First-principles data

hydroxyl-covered (0001) face of alpha-Al2O3 bearing 15.3 bridged OH groups per square nanometre, F atom (in F4P; bonded to P; F-P 1.55 Å; one of 2 alike) of reacted PF5 (split into F4HOP (with OH from the slab, with no bond to the surface) and F (on Al)), coverage 0.73 per nm² | r²SCAN ΔSCF on r²SCAN+rVV10 geometries (remark: its lab check passed, but had no case like this; other products may be lower) | F 1s XPS binding energy referred to the vacuum level of the surface before adsorption and calibrated to a single measured peak 692.69 eV
bare monoclinic-phase HfO2 (-111) substrate, F atom (in F5Mo; bonded to Mo, and to Hf of the surface; one of 2 alike) of reacted MoF6 (split into F5Mo (on Hf and O) and F (on Hf)), coverage 0.76 per nm² | HSE06 ΔSCF on r²SCAN+rVV10 geometries (remark: its lab check passed, but had no case like this; other products may be lower) | F 1s XPS binding energy referred to the vacuum level of the surface before adsorption and calibrated to a single measured peak 690.69 eV
non-crystalline SiO2 carrying 4.1 Si-CH3 terminations per nm² of surface, F atom (in F2N; bonded to N; one of 2 alike) of reacted NF3 (split into CH3F2N (with CH3 from the slab, with no bond to the surface) and F (on Si)), coverage 0.69 per nm² | r²SCAN ΔSCF on r²SCAN+rVV10 geometries (remark: its lab check passed, but had no case like this; one small patch, and a learned potential made the glass; other products may be lower) | F 1s XPS binding energy referred to the vacuum level of the surface before adsorption and calibrated to a single measured peak 692.47 eV